{"compound": "HfZrSe2Te2", "space_group": "C2/m", "method": "PBE+D3(BJ)", "E_f [eV per atom]": -1.08}